Computed values

GaN(0001), with NH2 on three in four of the top Ga atoms and NH3 on the rest, band of the rock of NH2 bonded to Ga (mixed with the rock of NH3 bonded to Ga; wag of NH2 bonded to Ga; the highest in wavenumber of 3 such; one mode per cell), 1.0 nm² cell by rev-vdW-DF2 (remark: the slab has an unscreened polarization field) -> ν̃_harm 908 1/cm